First-principles data

Q: What does RPBE//r2SCAN+rVV10 give for the reaction Hf(OiPr)2* + 2 F* → Hf vacancy + HfF2(OiPr)2(g) at a top Hf atom (originally bonded to 6 F; already out on the surface, 6.3 Å from its lattice site) on fluorinated (-111) facet of m-HfO2 carrying 18.3 F per square nanometre (on a reconstructed surface, cell area 1.31 nm²) (remark: not checked against measurements; includes a rearrangement of the surface; the surface has many rebuilt forms, and lower ones may exist; the surface is metastable, as it has a lower form)?
A: The desorption energy of the etch product is -0.21 eV.